am-InGaZnO4, O atom (bonded to 1 Ga and 2 Zn; 3.64 Å from the defect) at an O vacancy (charge +2; the missing O was bonded to 2 In and 2 Zn; nearest metals Zn at 2.2 Å, In at 2.3 Å, In at 2.4 Å, Zn at 2.5 Å and Zn at 3.4 Å); r²SCAN (remark: not checked against measurements; a learned potential made the glass; without the cell's charged background, about 0.2 eV higher per unit of positive charge; with the core hole its sign may differ); initial-state O 1s binding-energy shift (relative to its element's mean in the defect-free film): -0.31 eV; initial-state O 1s binding-energy shift (relative to the same atom without the defect): 0.27 eV